Calculations on an O atom (bonded to 3 In at 2.04 to 2.11 Å) in amorphous InGaZnO4 of low density (5.53 g/cm³) (defect-free, quenched sample 2) with HSE06 on r2SCAN geometries (remark: such values missed their lab check; a learned potential made the glass) yield a ¹⁷O C_Q of 5.32 MHz.